First-principles data

| compound | system | functional | remark | F 1s XPS peak position on a binding-energy scale zeroed at the adsorbate-free surface's vacuum level and calibrated with one measured line [eV] |
|---|---|---|---|---|
| bare α-Al2O3(0001) | F atom (bonded to Mo, and to Al of the surface; one of 2 alike) of intact adsorbed MoF6, coverage 0.73 per nm² | r2SCAN ΔSCF on r2SCAN+rVV10 geometries | its lab check passed, but had no case like this; partly dissociated, with a bond stretched by over 18%; at best metastable, as a reacted form is lower; a bond of the surface opens | 691.00 |
| bare m-HfO2(-111) surface | F atom (bonded to C, and to Hf of the surface; one of 2 alike) of intact adsorbed octafluorocyclobutane, coverage 0.76 per nm² | PBEsol ΔSCF on r2SCAN+rVV10 geometries | its lab check passed, but had no case like this | 694.09 |
| (101) surface of α-cristobalite SiO2 with a single-silanol density of 4.9 nm⁻² | F atom (in a molecule with no bond to the surface; bonded to C; one of 6 alike) of intact adsorbed hexafluoroacetylacetone (enol), coverage 0.61 per nm² | HSE06 ΔSCF on r2SCAN+rVV10 geometries | its lab check passed, but had no case like this | 694.56 |